DFT results

crystal & system & theory & remark & adsorption energy difference from the bare surface (positive if weaker) [eV] \\
\hline
CH3OH adsorbed on Mo(110) precovered with 2.3 acac per nm² & 1.75 nm² cell, acac: acetylacetonate & optB88-vdW//rev-vdW-DF2 & the same calculation in rev-vdW-DF2 missed its lab check on clean surfaces; the layer has a lower arrangement that the search missed; the clean surface's cell may differ in width & 0.05 \\